DFT results

| Crystal | Symmetry | Case | Theory | Result | measured |
|---|---|---|---|---|---|
| Sc2Rh4ZnCd | P4/mmm | - | r²SCAN | a 4.456 angstrom; lattice parameter c 6.295 angstrom; density ρ 9.023 g cm⁻³; mean NN distance 2.707 angstrom; average distance from Cd to its 8 nearest neighbors 2.773 angstrom | - |
| TiTaPtAl3 | Amm2 | - | r²SCAN | a 3.884 angstrom; lattice parameter b 3.875 angstrom; lattice parameter c 12.43 angstrom | - |
| CoPd3Si4 | Pm | Al substituting for Co, 1 in 4 | r²SCAN | a 5.486 angstrom; lattice parameter b 3.403 angstrom; lattice parameter c 6.077 angstrom; average distance from the impurity site to the 6 nearest atoms 2.571 angstrom; lattice volume change on a per-atom basis 2.047 % | - |
| PdPt3Se8 | R-3 | - | r²SCAN | a 8.782 angstrom; lattice parameter c 10.67 angstrom; density ρ 9.255 g cm⁻³; mean NN distance 2.550 angstrom; average distance from Se to its 4 nearest neighbors 2.615 angstrom | - |
| ThRu4P12 | Im-3 | - | r²SCAN | a 8.074 angstrom | a = 8.046 Å (filled skutterudite) |
| Y2Cu4AlGe3 | C222 | Zn substituting for Ge (5-fold site), 1 in 9 | r²SCAN | a 5.685 angstrom; lattice parameter b 5.670 angstrom; lattice parameter c 10.32 angstrom; average distance from the impurity site to the 5 nearest atoms 2.427 angstrom; lattice volume change on a per-atom basis 0.059 % | - |
| Ti4AlN3 MAX phase | - | - | GGA-PBEsol | a 2.965 angstrom; lattice parameter c 23.25 angstrom | a = 2.988, c = 23.372 Å (413 MAX phase) |
| AgGaTe2 | I-42d | Hf substituting for Ag, 1 in 8 | r²SCAN | a 6.373 angstrom; lattice parameter c 12.34 angstrom; average distance from the impurity site to the 4 nearest atoms 2.763 angstrom; lattice volume change on a per-atom basis 2.017 % | - |
| CsRbBr2F2 | I4mm | Ba substituting for Rb, 1 in 5 | HSE06 | a 4.189 angstrom; lattice parameter c 20.63 angstrom; average distance from the impurity site to the 5 nearest atoms 2.612 angstrom; lattice volume change on a per-atom basis 0.977 % | - |
| InGaPSb | Cm | cadmium-for-indium substitution (next to 1 P and 3 Sb), 1 in 9 | r²SCAN | a 14.13 angstrom; lattice parameter b 4.194 angstrom; lattice parameter c 12.14 angstrom; average distance from the impurity site to the 4 nearest atoms 2.695 angstrom; lattice volume change on a per-atom basis -0.434 % | - |
| Ag2CuAl | P4mm | - | r²SCAN | a 2.997 angstrom; lattice parameter c 6.735 angstrom; density ρ 8.405 g cm⁻³; mean NN distance 2.613 angstrom; minimum nearest-neighbour distance 2.503 angstrom | - |
| Ca2Cu3NiAs4 | P-4m2 | - | r²SCAN | a 4.167 angstrom; lattice parameter c 9.965 angstrom; density ρ 6.039 g cm⁻³; mean NN distance 2.564 angstrom; average distance from Cu to its 4 nearest neighbors 2.447 angstrom | - |
| LaRhPdIn2 | P4/nmm | - | r²SCAN | a 4.594 angstrom; lattice parameter c 10.65 angstrom; density ρ 8.538 g cm⁻³; mean NN distance 2.779 angstrom; minimum nearest-neighbour distance 2.608 angstrom | - |
| delta-Pd2Al3 | - | - | r²SCAN | a 4.216 angstrom; lattice parameter c 5.165 angstrom | a = 4.219, c = 5.161 Å (D5_13) |
| ZnBi2F12 | - | freestanding sheet | GGA-PBEsol | a 5.209 angstrom; lattice parameter b 5.553 angstrom; thickness between the outermost atoms 7.625 angstrom | - |
| Ge8SSe6Te | Pm | antimony-for-germanium substitution (site 1 of 8), 1 in 16 | r2SCAN+rVV10 | a 9.095 angstrom; lattice parameter b 3.812 angstrom; lattice parameter c 11.08 angstrom; average distance from the impurity site to the 3 nearest atoms 2.795 angstrom; lattice volume change on a per-atom basis 0.370 % | - |
| Fe3Co | I4/mmm | - | GGA-PBEsol | a 3.963 angstrom; lattice parameter c 11.21 angstrom | - |
| CoPd7 | C2/m | - | r²SCAN | a 5.464 angstrom; lattice parameter b 5.463 angstrom; lattice parameter c 8.291 angstrom | - |
| Ti3Pd5 | P4/mmm | - | r²SCAN | a 3.279 angstrom; lattice parameter c 11.46 angstrom | a = 3.263, c = 11.436 Å (tetragonal tP8) |
| ScInAlN3 | P2/m | silicon-for-aluminum substitution, 1 in 4 | r²SCAN | a 5.519 angstrom; lattice parameter b 3.197 angstrom; lattice parameter c 7.759 angstrom; average distance from the impurity site to the 6 nearest atoms 2.122 angstrom; lattice volume change on a per-atom basis 5.143 % | - |
| FrMnSb | P4/nmm | - | r²SCAN | a 4.777 angstrom; lattice parameter c 9.455 angstrom | - |
| BaZn2GeSi | I4mm | - | r²SCAN | a 4.520 angstrom; lattice parameter c 10.27 angstrom | - |
| Cd5Hg3Se4Te4 | Pm | - | r²SCAN | a 7.361 angstrom; lattice parameter b 4.505 angstrom; lattice parameter c 15.53 angstrom | - |
| MgO (magnesium oxide) | Fm-3m | niobium-for-magnesium substitution, 12.5% Nb | HSE06 | a 4.271 angstrom; average distance from the impurity site to the 6 nearest atoms 2.217 angstrom; lattice volume change on a per-atom basis 5.027 % | - |
| Fe5Rh3 | Im-3m | - | GGA-PBEsol | a 5.872 angstrom; density ρ 9.646 g cm⁻³; mean NN distance 2.542 angstrom; average distance from Rh to its 8 nearest neighbors 2.542 angstrom | - |
| Sr2CuCrO3S | P4/nmm | Ni substituting for Cu, 12.5% Ni | r²SCAN | a 3.896 angstrom; lattice parameter c 15.41 angstrom; average distance from the impurity site to the 4 nearest atoms 2.365 angstrom; lattice volume change on a per-atom basis -0.123 % | - |
| TaNiSi | R-3m | - | r²SCAN | a 3.864 angstrom; lattice parameter c 20.89 angstrom | - |
| Cu5Ge | R32 | zinc-for-germanium substitution, 1 in 4 | r²SCAN | a 4.447 angstrom; lattice parameter c 12.59 angstrom; average distance from the impurity site to the 12 nearest atoms 2.561 angstrom; lattice volume change on a per-atom basis -0.512 % | - |
| Ca2Ni2OF11 | P1 | close pair | r²SCAN | a 7.442 angstrom; lattice parameter b 7.456 angstrom; lattice parameter c 7.464 angstrom; shortest O···O pair distance d_min 2.491 angstrom | - |
| HfRu2Si2 | I4/mmm | - | r²SCAN | a 4.068 angstrom; lattice parameter c 9.262 angstrom | - |
| SrRhGa | P4/nmm | - | r²SCAN | a 4.400 angstrom; lattice parameter c 7.416 angstrom; density ρ 6.021 g cm⁻³; mean NN distance 2.726 angstrom; minimum nearest-neighbour distance 2.510 angstrom | - |
| PbSnS2 | R-3m | indium-for-tin substitution, 1 in 7 | r²SCAN | a 4.159 angstrom; lattice parameter c 20.37 angstrom; average distance from the impurity site to the 6 nearest atoms 2.852 angstrom; lattice volume change on a per-atom basis -0.726 % | - |